Q: What does DFT-LDA give for Nb$_6$RhPt (Pm$\bar{3}$, #200)?
A: The formation enthalpy is -0.4 eV per atom.

Task: estimate the optB88-vdW result for Lu3TeS2 (P-3m1) (remark: doubtful: it includes the strain energy of another functional's geometry).
Answer: formation enthalpy -1.8 eV per atom

Task: estimate the r²SCAN+D3(BJ) result for Sr$_3$W$_2$O$_9$ (R$\bar{3}$m, #166) (remark: doubtful: it includes the strain energy of another functional's geometry).
Answer: formation enthalpy -3.0 eV per atom

Q: What does DFT-LDA give for Cu2O (Pn-3m) (remark: doubtful: it includes the strain energy of another functional's geometry)?
A: The formation enthalpy is -0.5 eV per atom.
In experiments on it, the formation enthalpy is -170.7 kJ/mol, or -0.5897 eV/atom (298 K).

Task: estimate the BEEF-vdW result for TaW$_2$Ti$_2$ (I4/mmm, #139).
Answer: formation enthalpy 0.0 eV per atom

Task: estimate the DFT-LDA result for ZrGe3S2Se6 (Pm).
Answer: formation enthalpy -0.5 eV per atom

Q: What does GGA-PBEsol give for YScAs (P4/nmm, #129)?
A: The formation enthalpy is -1.1 eV per atom.

Q: What does PET-OMat-S (machine-learned potential) give for Sr2Pd3 (Immm)?
A: The formation enthalpy is -0.6 eV per atom.

Task: estimate the SevenNet-0 (machine-learned potential) result for ZnZrO3 (R-3).
Answer: formation enthalpy -2.5 eV per atom

Q: What does HSE give for Sc$_2$In$_2$Y$_3$N$_7$ (R3m, #160) (remark: doubtful: it includes the strain energy of another functional's geometry)?
A: The formation enthalpy is -1.3 eV per atom.

Task: estimate the WC result for Cs$_2$PdSe$_2$ (Immm, #71).
Answer: formation enthalpy -0.9 eV per atom

Q: What does HSE give for MnFe$_2$Pd$_3$ (P4/mmm, #123) (remark: not the ground state; doubtful: it relaxed to a cell whose proportions differ from the given one's by over 8%)?
A: The formation enthalpy is -0.4 eV per atom.

Q: What does GGA-PBEsol give for Cu$_3$In$_2$GaO$_6$ (C2/m, #12)?
A: The formation enthalpy is -1.2 eV per atom.

Task: estimate the MACE-MPA-0+D3(BJ) (machine-learned potential) result for NaLiCdO2 (C2/m).
Answer: formation enthalpy -1.5 eV per atom

Q: What does DFT-LDA give for VWCu2 (Cmmm)?
A: The formation enthalpy is 0.2 eV per atom.

Q: What does GGA-PBEsol give for TiRu$_6$P$_4$ (P$\bar{6}$m2, #187)?
A: The formation enthalpy is -0.7 eV per atom.

Q: What does PET-OMat-S+D3(BJ) (machine-learned potential) give for SrCaCdI6 (P312)?
A: The formation enthalpy is -1.6 eV per atom.

Q: What does PET-OMat-S (machine-learned potential) give for MgCu2SnTe3Se (Cm)?
A: The formation enthalpy is -0.4 eV per atom.

Q: What does PET-MAD-S 1.6 (machine-learned potential) give for BaYAgS2Te (Cmcm)?
A: The formation enthalpy is -1.7 eV per atom.

Q: What does SG4 give for K$_2$LiIrCl$_6$ (I4/m, #87)?
A: The formation enthalpy is -1.3 eV per atom.

Q: What does HSE give for CdInGaSnAs$_4$ (I$\bar{4}$, #82)?
A: The formation enthalpy is -0.3 eV per atom.

Task: estimate the MACE-MPA-0 (machine-learned potential) result for La$_5$Nb$_2$O$_{12}$ (C2/m, #12).
Answer: formation enthalpy -3.4 eV per atom

Task: estimate the HSE result for HfZrMoPd (P4mm, #99).
Answer: formation enthalpy -0.5 eV per atom

Q: What does BEEF-vdW give for ZrHf2S2Se4 (C2/m) (remark: doubtful: it includes the strain energy of another functional's geometry)?
A: The formation enthalpy is -1.4 eV per atom.